formula  space group  case  measured  functional  remark  net magnetic moment μ [μB/atom]
IrCoAl2  #123  -  -  DFT-r2SCAN  -  0.10
Pb2NiB2O6  #14  -  -  DFT-r2SCAN  -  0.00
VPtSe4  #12  -  -  PBE+D3(BJ)  -  0.20
NiAl  P-6m2  on the lattice of NiPt  -  LAK  -  0.00
Mn7SnO12  #148  -  -  PBE+U  -  1.35
VWS2Se2  #156  on the lattice of TaWS2Se2  -  r2SCAN+rVV10  -  0.17
NiCr3C4  #47  -  -  DFT-PBE  -  0.49
HgCoO2  #160  -  -  TPSS  not the ground state  0.25
CuMnO2  #2  +2.4% biaxial strain in the (100) plane  -  DFT-PBEsol  -  0.00
Fe3AlB  Pm-3m  -  -  LAK  -  1.40
Mn2SO4  #13  on the lattice of Zn2SO4  -  revPBE  -  1.42
RbCr2O6  #227  -  -  DFT (LDA)  -  0.10
NiAs-type chromium monotelluride  #194  +0.75% shear strain between [11-20] and [0001]  unstrained CrTe (P63/mmc): saturation moment per atom 1.25 μB (0 K)  DFT-PBEsol  -  1.91
FeCoB2  #31  +0.75% biaxial strain in the (001) plane  -  DFT-PBE  -  0.29
SrMnBi2  #119  +1.5% uniaxial strain along [110]  -  DFT-r2SCAN  -  0.00
La2FeAlO6  #123  -  -  DFT-PBE  -  0.25